Task: estimate the PBE result for Ag3 Au1 Cu1 Ni3 Sn4 (space group P2/m) (remark: doubtful: the cell and its end members may not have kept one structure).
Answer: alloy formation enthalpy from the P2/m parent compounds Ni3Au2Ag3Sn4 and Ni3Cu2Ag3Sn4 11.04 meV per atom